- Ta in Im-3m, substitutional Ag on the Ta site at the 1/2⟨111⟩ screw dislocation, dislocation with b = 1/2⟨111⟩ lying along ⟨111⟩, defect–image distance 8.5 Å along the line: PBEsol Ag nearest-neighbour distance at the dislocation core 2.77 angstrom, Löwdin charge on Ag at the dislocation core 0.65 e, core-centre distance of the minimum-energy site 3.0 angstrom, percentage excess in Voronoi volume at its preferred site in the pristine core 0.6 %